## zincite (zinc oxide), Ag–Al complex (Ag_{Zn}–Al_{Zn}), charge +1, spin 1/2, about C1 symmetry, nucleus: O with 3 Zn at 1.94 to 1.99 Å and 1 Ag at 2.13 Å, 2.13 Å from the atom with the most spin
HSE06 hybrid DFT results
¹⁷O hyperfine coupling (Axx + Ayy + Azz)/3: -13.5 MHz
A_dip(¹⁷O) (A∥ = A_iso + 2A_dip): -16.8 MHz
¹⁷O nuclear quadrupole coupling e²Qq/h: -1.34 MHz
quadrupolar asymmetry parameter ηQ: 0.38
integrated spin magnetization in the atom's Voronoi volume: 0.097 electrons
s-orbital spin population in the atom's PAW sphere: 0.002 electrons

## m-zirconia, Ge–Ta complex (Ge_{Zr}–Ta_{Zr}), charge 0, spin 1/2, about C1 symmetry, nucleus: O with 3 Zr at 2.09 to 2.18 Å, 2.54 Å from the atom with the most spin
HSE06 hybrid DFT results
remark: this charge is never the stable one
¹⁷O hyperfine coupling (Axx + Ayy + Azz)/3: -37.6 MHz
A_dip(¹⁷O) (A∥ = A_iso + 2A_dip): -5.51 MHz
¹⁷O nuclear quadrupole coupling e²Qq/h: -1.16 MHz
quadrupolar asymmetry parameter ηQ: 0.10
integrated spin magnetization in the atom's Voronoi volume: 0.046 electrons
s-orbital spin population in the atom's PAW sphere: 0.004 electrons

## rutile titanium dioxide (No. 136), Mn replacing Ti (Mn_{Ti}), charge -2, spin 5/2, about D2h symmetry, nucleus: O with 2 Ti at 1.86 to 1.87 Å and 1 Mn at 2.07 Å, 2.07 Å from the atom with the most spin, mean of 2 alike
r²SCAN on HSE06 geometries results
remark: in a test radical the isotropic part was over 25% off the all-electron value
¹⁷O hyperfine coupling (Axx + Ayy + Azz)/3: -7.13 MHz
A_dip(¹⁷O) (A∥ = A_iso + 2A_dip): -0.18 MHz

## beta-gallium oxide (No. 12), C–Zn complex (C_{O}–Zn_{Ga}), charge 0, spin 1/2, on the Ga site with 4 O at a mean 1.84 Å and the O site with 3 Ga at a mean 1.87 Å, about C1 symmetry, nucleus: O with 1 Zn at 1.95 Å and 3 Ga at 1.97 to 2.02 Å, 2.92 Å from the atom with the most spin
HSE06 hybrid DFT results
¹⁷O hyperfine coupling (Axx + Ayy + Azz)/3: -13.9 MHz
A_dip(¹⁷O) (A∥ = A_iso + 2A_dip): -5.65 MHz
¹⁷O nuclear quadrupole coupling e²Qq/h: -0.55 MHz
quadrupolar asymmetry parameter ηQ: 0.36
integrated spin magnetization in the atom's Voronoi volume: 0.032 electrons
s-orbital spin population in the atom's PAW sphere: 0.002 electrons